| crystal | case | method | remark | electron affinity (from the bulk band edge, mean of both faces) [eV] |
|---|---|---|---|---|
| a free-standing (-111) film of 2 cation layers cut from monoclinic (P21/c) HfO2 | in-plane lattice relaxed, with areas as cut, bare | r²SCAN+rVV10 | not checked against measurements; the k-mesh can miss a band edge | 2.68 |
| (210) slab in vacuum with 5 cation layers cleaved from bulk rock-salt MgO (space group Fm-3m) | unpassivated | HSE06 on r²SCAN+rVV10 geometries | not checked against measurements; the k-mesh can miss a band edge | -0.69 |
| t-ZrO2 (001) slab in vacuum (P42/nmc, 8 cation layers) | bare slab, Miller indices for a 3.6 × 3.6 × 5.2 Å cell | HSE06 on r²SCAN+rVV10 geometries | not checked against measurements; the k-mesh can miss a band edge | 3.18 |
| substrate-free Hf0.5Zr0.5O2 film 8 cation layers thick, cut parallel to the (-101) plane of the monoclinic P21/c crystal | cations ordered in alternating Hf and Zr planes, 1 HCl per surface, in-plane cell area 35 Å² | one-shot HSE06 on r²SCAN+rVV10 orbitals and geometries | not checked against measurements; sensitive to the arrangement of H; the k-mesh can miss a band edge | 3.40 |
| a free-standing (110) film of 18 cation layers cut from anatase (I41/amd) TiO2 | bare | one-shot HSE06 on r²SCAN+rVV10 orbitals and geometries | not checked against measurements; one-shot gaps come out too wide in this compound; the k-mesh can miss a band edge | 3.94 |
| free-standing (110) film of 8 cation layers cut from zinc blende (F-43m) GaN | bare slab, Miller indices for a 4.5 × 4.5 × 4.5 Å cell | one-shot HSE06 on r²SCAN+rVV10 orbitals and geometries | not checked against measurements; the k-mesh can miss a band edge | 3.75 |
| isolated GeO2(001) slab of 8 cation planes built from the α-PbO2-like Pbcn phase | bare slab, Miller indices for a 4.3 × 5.3 × 4.8 Å cell | one-shot HSE06 on r²SCAN+rVV10 orbitals and geometries | not checked against measurements; the k-mesh can miss a band edge | 5.01 |
| isolated ZnO(10-10) slab of 6 cation planes built from the P6_3mc wurtzite phase | unpassivated | r²SCAN+rVV10 | not checked against measurements; the k-mesh can miss a band edge | 5.08 |